LuCuAl in P63mc, on the lattice of LuCuSn by LDA → density of states N(E) averaged over approximately EF ± 0.2 eV 0.622 states/eV per atom